## SnIn2CdAs4 (space group I-42m)
GGA-PBEsol results
c44: 33.99 GPa
Poisson's ratio (Voigt–Reuss–Hill average): 0.302
polycrystalline longitudinal sound velocity: 3.974 km s⁻¹
S-wave velocity of the polycrystalline material: 2.117 km s⁻¹
Debye characteristic temperature from elastic data: 231.7 K

## Zn2GeSiSb3P (space group P1)
optB88-vdW results
remark: doubtful: the gap is so narrow that the bands may be inverted
direction-averaged hole mass mh (harmonic mean): 0.077 m₀